Computed values

Task: estimate the PBEsol on HSE06 geometries result for Li_i-Ca_Ga in GaN (gallium nitride) (charge +1, spin 1/2, about Cs symmetry, nucleus: Ga with 4 N at 1.93 to 1.95 Å, 4.6 Å from the atom with the most spin, mean of 2 alike) (remark: the isotropic part lacks core polarization).
Answer: A_iso(⁶⁹Ga) -9.40 MHz and ⁶⁹Ga anisotropic hyperfine parameter b (A∥ = a + 2b) 3.43 MHz

Q: What does PBEsol on HSE06 geometries give for the K_Ga defect in β-Ga2O3 (charge -1, spin 1/2, on the Ga site with 6 O at a mean 2.00 Å, about C1 symmetry, nucleus: Ga with 6 O at 1.93 to 2.08 Å, 3.26 Å from the atom with the most spin) (remark: this charge is never the stable one; the isotropic part lacks core polarization)?
A: The A_iso(⁶⁹Ga) is -16.8 MHz and the ⁶⁹Ga anisotropic hyperfine parameter b (A∥ = a + 2b) is 0.29 MHz.